DFT results

harmonic transition-state theory on r2SCAN+rVV10//rev-vdW-DF2 predicts that the reaction MoF₂* + H* → MoF* + HF* on the Mo(321) surface (remark: the same calculation in rev-vdW-DF2 missed its lab check on barriers; the path may rise further; only an estimate, as no saddle converged) has a log10 of the forward rate constant in s⁻¹ (200 °C, per site at unit coverages) of -10.4, a log10 of the forward rate constant in s⁻¹ (300 °C, per site at unit coverages) of -6.4, a log10 of the forward rate constant in s⁻¹ (400 °C, per site at unit coverages) of -3.6 and a log10 of the backward rate constant in s⁻¹ (300 °C, per site at unit coverages) of 7.5.

harmonic transition-state theory on RPBE//rev-vdW-DF2 gives the reaction Ta(N(CH3)2)2(NH3)* → Ta(N(CH3)2)2* + NH3* on N-terminated ε-TaN(10-11) a log10 of the forward rate constant in s⁻¹ (200 °C) of 9.6, a log10 of the forward rate constant in s⁻¹ (300 °C) of 10.5, a log10 of the forward rate constant in s⁻¹ (400 °C) of 11.1 and a log10 of the backward rate constant in s⁻¹ (300 °C, per site at unit coverages) of 0.4.

harmonic transition-state theory on RPBE//rev-vdW-DF2 predicts that the reaction MoO(NH2)Cl4* → MoO(NH)Cl4* + H* on Mo/N-terminated β-Mo2N(001) has a log10 of the forward rate constant in s⁻¹ (200 °C) of 0.9, a log10 of the forward rate constant in s⁻¹ (300 °C) of 3.0, a log10 of the forward rate constant in s⁻¹ (400 °C) of 4.5 and a log10 of the backward rate constant in s⁻¹ (300 °C, per site at unit coverages) of 3.1.

harmonic transition-state theory on rev-vdW-DF2 gives splitting of Al(CH₃)₂F* into Al(CH₃)F* + CH₃* on the mixed aluminum/iridium-terminated IrAl(110) surface (remark: this method missed its lab check on barriers) a log10 of the forward rate constant in s⁻¹ (200 °C) of 11.4, a log10 of the forward rate constant in s⁻¹ (300 °C) of 11.7, a log10 of the forward rate constant in s⁻¹ (400 °C) of 12.0, a log10 of the backward rate constant in s⁻¹ (300 °C, per site at unit coverages) of 8.6 and a log10 of the reaction probability per collision from the gas (300 °C) of 0.0.